{"formula": "non-crystalline In-Ga oxide of metal composition In:Ga = 1:1", "case": "O vacancy holding one H (charge 0; with one electron trapped on metals)", "xc": "r2SCAN", "remark": "not checked against measurements; a learned potential made the glass; such forms are almost never the stable ones; some sites may ionize in a larger cell; some sites have a separate and much higher structure than the next lower charge's", "rms width of the whole ESR spectrum from In, Ga and H hyperfine splittings (mean of 12 sites) [mT]": 380.8, "standard deviation σ of the entire electron paramagnetic resonance spectrum due to indium, gallium and hydrogen hyperfine splittings, smallest of 12 sites [mT]": 95.4, "σ of the entire EPR pattern (In, Ga and H hfs), max of 12 sites [mT]": 784.6, "site-to-site variability (1σ) of the overall EPR envelope width, taken as a standard deviation, from In, Ga and H hyperfine structure (12 sites) [mT]": 278.0}